First-principles data

| Crystal | Symmetry | System | Method | Remark | net magnetization [μB/atom] |
|---|---|---|---|---|---|
| tetragonal SrRhAg2F8 | I-4m2 | - | GGA-PBEsol | - | 0.08 |
| cubic Rh3Co | Pm-3m | - | r²SCAN | - | 0.95 |
| MnAl2SnO6 | R3 | - | GGA-PBEsol | - | 0.50 |
| rhombohedral CdMn3Se2Te2 | R3m | at p = 1 GPa | DFT-LDA | not the ground state | 1.84 |
| hexagonal VTe2 (vanadium ditelluride) | P63mc | - | r²SCAN+rVV10 | - | 0.43 |
| tetragonal CaMnO2 | P4/mmm | - | SCAN | not the ground state | 0.90 |
| tetragonal Ta2VO6 | P42/mnm | - | DFT-LDA | not the ground state | 0.32 |
| trigonal RuCuCo | P3m1 | - | r²SCAN | - | 0.61 |
| TiMn2Pt | P4/mmm | spins parallel | DFT-LDA | - | 0.88 |
| rhombohedral NiGeO3 | R-3 | - | r²SCAN | - | 0.00 |
| tetragonal NpMn2Ge2 | I4/mmm | - | r²SCAN | not the ground state | 2.32 |
| trigonal TiWAl10 | P312 | +1.5% (0001) biaxial strain | SCAN+rVV10 | doubtful | 0.11 |